Compound & Symmetry & Theory & Remark & Pd$_3$FeAg$_2$–Pd$_3$CoAg$_2$ mixing energy (P4/mmm endmembers as reference) [meV per atom] \\
\hline
tetragonal Ag$_4$CoFePd$_6$ & I4/mmm & PBEsol+SOC & not the ground state; doubtful: it includes the strain energy of another functional's geometry & -12.70 \\